DFT results

Formula & Space group & Functional & net magnetization [μB per atom] \\
\hline
LaAgSn & P63mc & r2SCAN meta-GGA & 0.00 \\
manganese platinum fluoride MnPtF$_6$ & R-3, rhombohedral & DFT (PBE) & 0.00 \\
Bi2CoO6 & P-31m & r2SCAN+U & 0.00 \\
anti-PbCl2-type Cs$_2$S & - & r2SCAN+rVV10 & 0.00 \\